DFT results

hydroxylated m-ZrO2(-111) at a bridging OH coverage of 4.5 nm⁻², surface Zr atom (bonded to 6 O, and to Cl of the adsorbate; 1.5 Å below the adsorbate-free surface's top heavy atom) beside reacted SiH2Cl2 (split into SiH2 (on O) and 2 × Cl (on Zr)), 0.75 nm⁻² coverage; HSE06 ΔSCF on r²SCAN+rVV10 geometries (remark: its lab check passed, but had no case like this; its calibration, in a metal, may not carry over; other products may be lower; less sure for a transition metal in a compound); Zr 3d5/2 BE (vs. E_vac of the adsorbate-free surface, one-point calibration to experiment): 185.91 eV